Mo7TcS16 (space group Amm2) was studied in r²SCAN+rVV10, where its E_f equals -0.9 eV/atom.
Within r2SCAN, Na2AgIn2 (space group R-3m) is found to have an E_f of -0.1 eV/atom.
Ti7GeV16O56 (space group R-3) was studied in r2SCAN, where its E_f equals -2.7 eV/atom.
Within r2SCAN, tetragonal Mg6PrSi2 (space group P4/mmm, No. 123) is found to have an E_f of -0.3 eV/atom.
Within HSE06, orthorhombic Be2GeN4Si (space group Pmn21, No. 31) is found to have an E_f of -1.0 eV/atom.
monoclinic S4Se4V5 (space group C2/m, No. 12) was studied in r²SCAN+rVV10, where its E_f equals -1.1 eV/atom.
rhombohedral La7O48PbY24 (space group R-3, No. 148) was studied in HSE06, where its E_f equals -3.6 eV/atom.
Within r²SCAN+rVV10, tetragonal Cd24Hg7RuTe32 (space group P-42m, No. 111) is found to have an E_f of -0.4 eV/atom.
Within r2SCAN, orthorhombic AsNdRh2 (space group Cmcm, No. 63) is found to have an E_f of -1.0 eV/atom.
Within r2SCAN, orthorhombic Al4GdMn (space group Cmcm, No. 63) is found to have an E_f of -0.3 eV/atom.
Within r2SCAN, rhombohedral C2HfNb (space group R-3m, No. 166) is found to have an E_f of -0.9 eV/atom.
monoclinic O5TeZn2 (space group C2/c, No. 15) was studied in r2SCAN, where its E_f equals -1.4 eV/atom.
GeSi23O48 (space group Cmmm) (no spin) was studied in r2SCAN, where its E_f equals -2.8 eV/atom.
hexagonal CGa2Mo2 (space group P63/mmc, No. 194) was studied in r2SCAN, where its E_f equals -0.2 eV/atom.
rhombohedral C32Hf16Mo16O (space group R3m, No. 160) (no spin) was studied in r2SCAN, where its E_f equals -0.5 eV/atom.
orthorhombic CaNaO4V (space group Cmcm, No. 63) was studied in r2SCAN, where its E_f equals -2.8 eV/atom.